Simulation summary

At the HSE06 on r²SCAN geometries level, an H atom (of a hydroxyl; nearest O at 0.971 and 2.15 Å; its O has Zn at 2.03 Å (which has 4 O), Zn at 2.11 Å (4 O), Zn at 2.12 Å (4 O)) at interstitial H (charge +1; as a hydroxyl; nearest metals Zn at 2.5 Å, Zn at 2.6 Å, Zn at 2.6 Å, In at 2.7 Å and In at 3.2 Å) in low-density amorphous structure of InGaZnO4 at 5.24 grams per cubic centimetre (remark: such values missed their lab check, which had only other elements; a learned potential made the glass; includes a lasting rearrangement of the glass) shows a quadrupole coupling C_Q of ²H of 0.284 MHz and a field-gradient asymmetry η of 0.03.
According to r²SCAN, an ordered alloy with C on 1 of 8 Al sites in AlN in P63mc (wurtzite structure, neutral Al7CN8 cell of symmetry P3m1, in shear on (10-10) along [-12-10], other stresses relaxed) (remark: run without spin, though a magnetic state lies lower at the highest stress) has a strain normal to the plane (at 1.4% shear strain) of 0.0 %, a strain normal to the plane (at 3.5% shear strain) of 0.1 %, a strain normal to the plane (at 7% shear strain) of 0.3 %, a strain normal to the plane (at 10.5% shear strain) of 0.8 %, a strain normal to the plane (at 14% shear strain) of 1.3 % and a strain normal to the plane (at 17.5% shear strain) of 1.9 %.
At the r²SCAN+rVV10 level, wurtzite Ga0.75Sc0.25N with Al on 50% of the cation sites (stress-free, one quasi-random Al24Sc12Ga12N48 cell) shows a volume per cation site of 22.96 Å³, a c/a ratio of 1.565 and a mean internal parameter u of 0.3883.
At the RPBE//PBE0-D3(BJ) level, the gas-phase reaction Al(CH3CH(CH2)CH3)Cl2 → Al(CH3CH(CH2)CH3)Cl + Cl (remark: not checked against measurements) shows a reaction enthalpy at 298 K of 452.6 kJ/mol.
At the r²SCAN on HSE06 geometries level, C on the O site in quartz (SiO2) in P3221, #154 (charge 0, spin 1, about C1 symmetry, nucleus: O with 2 Si at 1.61 to 1.62 Å, 2.79 Å from the atom with the most spin) shows a quadrupole coupling eQVzz/h of ¹⁷O of -4.89 MHz and a net spin on the atom (in its Voronoi cell) of 0.031 electrons.
At the GGA-PBEsol level, polar orthorhombic (Pca21) HfO2 with Si on 6.25% of the cation sites ((001) film at -2% biaxial strain, one quasi-random Hf30Si2O64 cell, uniform polarization reversal through the tetragonal structure) (remark: not checked against measurements; the tetragonal structure is distorted) shows a switching barrier of 57.7 meV per formula unit, an energy of the reversed state relative to the start, with the dopants left in place of 10.2 meV per formula unit and a spontaneous polarization (half the charge switched along c) of 52.7 μC/cm².
At the r²SCAN-D4//ωB97X-D3(BJ) level, the gas-phase dissociation Si(OH)2(OEt) → Si(OH)2 + OEt (remark: not checked against measurements; a structure keeps a stray imaginary mode) shows a bond dissociation energy at 0 K of 2.91 eV.
According to RPBE ΔSCF on r²SCAN+rVV10 geometries, a surface Al atom (bonded to 9 Al, and to Mo of the adsorbate; 0.2 Å below the adsorbate-free surface's top heavy atom) beside intact adsorbed MoO2Cl2 on adsorbate-free Al(111) (at a coverage of 0.91/nm²) (remark: its lab check passed, but had no case like this; partly dissociated, with a bond stretched by over 18%; at best metastable, as a reacted form is lower) has a core-level Al 2p3/2 binding energy (from the Fermi level, calibrated to one measured line) of 72.22 eV and a core-level Al 2p3/2 binding-energy shift (relative to the substrate's own line) of -0.43 eV.
At the RPBE//rev-vdW-DF2 level, CF3C(O)2CHC(O)O adsorbed on Cu(111) (remark: the same calculation in rev-vdW-DF2 missed its lab check) shows a formation energy (against H2O(g), CH4(g), HF(g) and H2(g)) of 11.72 eV.
At the optB88-vdW//rev-vdW-DF2 level, the reaction BCl* + H* → HCl* + B* on Rh(211) (remark: the same calculation in rev-vdW-DF2 missed its lab check; freeing the products takes more than this barrier; probably too high; only an estimate, as no saddle converged; a reactant or product has no intact minimum) shows an activation barrier from the separately adsorbed reactants of 1.20 eV.
At the rev-vdW-DF2 level, the reaction Al(C2H5)(hfac)* → Al(hfac)* + C2H5* on Al-terminated θ-CuAl2(001) (hfac: hexafluoroacetylacetonate) (remark: this method missed its lab check) shows an activation barrier from the adsorbed reactant of 1.15 eV.
At the LAK on r²SCAN geometries level, an O atom (bonded to 2 In and 1 Ga; 2.90 Å from the defect) at an O vacancy (charge 0; the missing O was bonded to 3 Ga; nearest metals Ga at 1.5 Å, Ga at 1.7 Å, Ga at 2.5 Å, In at 3.0 Å and Ga at 3.3 Å) in amorphous In-Ga mixed oxide with a molar In-to-Ga ratio of 1:1 (remark: such values missed their lab check; a learned potential made the glass) shows a quadrupole coupling C_Q of ¹⁷O of 5.26 MHz.